First-principles data

With DFT-r2SCAN, we obtain for Co₅Si₂ (P3̄m1) an energy of formation of -0.17 eV/atom.
Calculations on MnCl (Pm3̄m) with r²SCANh yield an energy of formation of -0.36 eV/atom.
With DFT-r2SCAN, we obtain for AlOF (P4/mmm) an energy of formation of -3.40 eV/atom.
With DFT-r2SCAN, we obtain for ScNi4B (P-6m2) an energy of formation of -0.25 eV/atom.
Calculations on Y₂Mn₂GaSi (P4mm) with DFT-PBE yield an energy of formation of -0.43 eV/atom.
With r²SCAN+U, we obtain for tetragonal BiFeO₃ an energy of formation of -1.52 eV/atom.
Calculations on NaMgFeAs₂ (P3m1) with DFT-r2SCAN yield an energy of formation of -0.41 eV/atom.
Calculations on MnNiZn (P4mm) with DFT-r2SCAN yield an energy of formation of -0.21 eV/atom.
Calculations on CaMgMn₂Si₂ (P4mm) with DFT-r2SCAN yield an energy of formation of -0.37 eV/atom.
With DFT-r2SCAN, we obtain for T′-La2CuO4 (I4/mmm) an energy of formation of -2.87 eV/atom.
Calculations on RaFe₂As₂ (I4/mmm) with DFT-r2SCAN yield an energy of formation of -0.62 eV/atom.
Calculations on CrVO3 (R-3) with r²SCAN+U yield an energy of formation of -2.44 eV/atom.
Calculations on MnFe₆PtN₂ (Fm3̄m) with DFT-r2SCAN yield an energy of formation of -0.14 eV/atom.
With DFT-r2SCAN, we obtain for Co₂O(PO₄) (I4₁/amd) an energy of formation of -1.75 eV/atom.
With r²SCAN+U, we obtain for gamma-NaFeO₂ an energy of formation of -1.79 eV/atom. As measured, Na2Fe2O4 (phase not stated) has a formation enthalpy of -1330.5 kJ/mol (298 K).
With DFT-r2SCAN, we obtain for Cr₄O (C222) an energy of formation of -0.64 eV/atom.
With DFT-r2SCAN, we obtain for Mn₆NiZnSn (Imm2) an energy of formation of -0.08 eV/atom.
With PBE+U, we obtain for MnO (P42/mnm) an energy of formation of -2.00 eV/atom. In the lab, MnO (cubic, Fm-3m) shows a formation enthalpy of -385.1 kJ/mol, or -1.996 eV/atom (298 K).
Calculations on Mn₄Ru₂PbTe₂ (I4/mmm) with DFT-r2SCAN yield an energy of formation of -0.18 eV/atom.
With DFT-r2SCAN, we obtain for LaCoO(BO3) (Pm) an energy of formation of -2.56 eV/atom.
Calculations on Ba3Fe2O5F2 (I4/mmm) with DFT-r2SCAN yield an energy of formation of -2.81 eV/atom.
Calculations on AcCrO₃ (Pm3̄m) with r²SCAN+U yield an energy of formation of -3.20 eV/atom.
Calculations on CuNi₃O₄ (P4/nmm) with PBE+U yield an energy of formation of -1.03 eV/atom.
With r²SCAN+U, we obtain for MnMo₂Cl₆ (P4₂/mmc) an energy of formation of -1.06 eV/atom.
Calculations on B2 CoBe with DFT-r2SCAN yield an energy of formation of -0.17 eV/atom.
Calculations on NdZnPO (R3̄m) with DFT-r2SCAN yield an energy of formation of -2.04 eV/atom.
With DFT-r2SCAN, we obtain for zinc-blende MnSe (F-43m) an energy of formation of -0.94 eV/atom. Measurements on MnSe (Fm-3m) find a formation enthalpy of -154.81 kJ/mol, or -0.80224 eV/atom.
With DFT-r2SCAN, we obtain for ThMn₂Si₂ (I4/mmm) an energy of formation of -0.64 eV/atom.
Calculations on BaFeN₂ (I4̄2d) with DFT-r2SCAN yield an energy of formation of -0.44 eV/atom.
Calculations on HfCoNi (I4mm) with DFT-r2SCAN yield an energy of formation of -0.23 eV/atom.
Calculations on Co₃Si (P6₃/mmc) with DFT-r2SCAN yield an energy of formation of -0.14 eV/atom.
With DFT-r2SCAN, we obtain for BaAl(BO₃)F₂ (P6̄2c) an energy of formation of -3.45 eV/atom.